Sc13Si14W (C2) | GGA-PBEsol | mean density of states in a window of roughly ±0.4 eV centred on EF 0.518 states/eV per atom
Zr2S3 (C2/m), neutral S vacancy (site 2 of 2), 30-atom cell | GFN1-xTB (tight binding) | mean density of states in a window of roughly ±0.4 eV centred on EF 2.367 states/eV per atom
Pd5SnY (P4/mmm) | WC | mean density of states in a window of roughly ±0.4 eV centred on EF 0.214 states/eV per atom
AgAlY (P-6m2) | r2SCAN meta-GGA | mean density of states in a window of roughly ±0.4 eV centred on EF 0.518 states/eV per atom
Ca3Cu8Ga3 (P-1), Sc(Ca) defect (15-fold site), 1 in every 6 substituted | GGA-PBEsol | mean density of states in a window of roughly ±0.4 eV centred on EF 0.439 states/eV per atom
AuNiTe4 (P2/m), neutral H(i) defect, calculated in a cell of 24 atoms | r2SCAN+rVV10 | mean density of states in a window of roughly ±0.4 eV centred on EF 0.475 states/eV per atom
Pt5Cu6 (P1), neutral B interstitial, 33-atom cell | r2SCAN meta-GGA | mean density of states in a window of roughly ±0.4 eV centred on EF 0.541 states/eV per atom
CaMg4Sn3 (P4/mmm), Cd(Mg) defect, 12.5% Cd-doped | MS-PBEl | mean density of states in a window of roughly ±0.4 eV centred on EF 0.253 states/eV per atom
BiTi3 (C2/c), Zr(Ti) defect (10-fold site), 1 in every 24 substituted | HSE06 hybrid DFT | mean density of states in a window of roughly ±0.4 eV centred on EF 0.686 states/eV per atom
HfMoN4Zr2 (P3m1) | optPBE-vdW | mean density of states in a window of roughly ±0.4 eV centred on EF 0.532 states/eV per atom
B4Y (P4/mbm) | optB88-vdW | mean density of states in a window of roughly ±0.4 eV centred on EF 0.117 states/eV per atom
Co5NbRuW (Pmm2), neutral V(Co) defect (site 2 of 5), calculated in a cell of 32 atoms | WC | mean density of states in a window of roughly ±0.4 eV centred on EF 1.004 states/eV per atom